Computed values

Crystal, Symmetry, Functional, First-neighbor distance r(Mg–Ni) [Å], First-neighbor distance r(Mg–In) [Å]
Mg8Ni2In, C2/m, r²SCAN, 2.62, 2.92